Simulation summary

| compound | space group | theory | result |
|---|---|---|---|
| InTaS2 | P-6m2 | a learned potential, on slabs that it relaxed and DFT didn't | area-weighted surface energy of the Wulff shape (MLIP-relaxed slabs, no DFT relaxation) 0.87 J m-2; area fraction of the dominant facet family in the Wulff shape (MLIP-relaxed slabs, no DFT relaxation) 33 %; equilibrium morphology flatness from MLFF-optimised slabs without DFT re-optimisation 2.14; elongation of the equilibrium crystal shape from slabs relaxed with a machine-learned potential rather than DFT 1; sphericity Ψ of the Wulff construction from slabs optimized with a machine-learned interatomic potential and not with DFT 0.88 |
| Zr7SiAs6 | #148 | DFT (r2SCAN) | net magnetic moment μ 0.0 μB/atom |